First-principles data

Q: What does LAK on r2SCAN geometries give for a Zn atom (bonded to 4 O at 1.94 to 2.05 Å) in low-density amorphous structure of InGaZnO4 at 5.24 grams per cubic centimetre (melt-quench model no. 3, without defects) (remark: such values missed their lab check; a learned potential made the glass)?
A: The ⁶⁷Zn NMR quadrupolar coupling parameter C_Q is 30.5 MHz.